Computed values

Task: estimate the r2SCAN meta-GGA result for an As dopant on an O site (AsO) (site 5 of 6) in ordered SrHf₀.₇₅Ti₀.₂₅O₃ (#2) (1 out of 24).
Answer: net spin moment of the cell 1 μB and largest spin moment on one atom 0.365 μB

Task: estimate the HLE17 result for a Bi dopant on a Se site (BiSe) in Fr1 Hg1 Li1 Se2 (#119) (1 out of 10).
Answer: net spin moment of the cell 1 μB and largest spin moment on one atom 0.453 μB

Task: estimate the DFT (PBEsol) result for an Ir dopant on a Si site (IrSi) in scheelite-type ZrSiO₄ (with 12.5% iridium).
Answer: net spin moment of the cell 0.999 μB and largest spin moment on one atom 0.593 μB

Task: estimate the DFT-LDA result for the neutral O vacancy (VO) (next to 1 Ti) in tetragonal perovskite BaTiO₃ (30 atoms per supercell) (remark: doubtful: the moment doesn't fit the electron count, so bands are partly filled on this k-mesh).
Answer: net spin moment of the cell 1.066 μB and largest spin moment on one atom 0.153 μB